Calculated properties

Calculations on Y2Hf2O7 (C2/m) with HSE06 (remark: without LO-TO splitting) yield a highest optical phonon frequency at Γ of 862 cm-1.
With rVV10, we obtain for Pb2Sn3HgSe6 (Cm) a theoretical Eg^dir of 0.561 eV.
With PBEsol, we obtain for Ag2ZnSnTe4 (I-42m) an elastic stiffness coefficient c44 of 21.23 GPa, a ν (Hill average) of 0.357, a longitudinal sound velocity vl (polycrystalline) of 3.310 km s⁻¹, a transverse elastic wave velocity in the polycrystal of 1.561 km s⁻¹ and a Debye temperature from elastic constants of 166.1 K.
With PBEsol, we obtain for BeHgSi2P4 (I-4) an atomic volume of 19 Å^3/atom.
With PBEsol, we obtain for Sr4OSe3 (R-3m) a conduction-band effective mass of 0.40 m₀.
Calculations on HfZrPt2Ga4 (Amm2) (at 12 GPa) with LDA yield an average DOS within approximately ±0.2 eV of the Fermi level of 0.353 states/eV per atom.
Calculations on 1T-NbSe2 (P-3m1) (at 8 GPa) with BEEF-vdW yield a min. optical phonon freq. at Γ (imag. as negative) of 156.2 cm-1.
Calculations on Cu2AgB (R3m) with HISS (remark: doubtful: the k-mesh, or the interpolation on it, may be too coarse) yield an average DOS within approximately ±0.2 eV of the Fermi level of 0.274 states/eV per atom and an average Fermi velocity of 5.432 10⁵ m/s.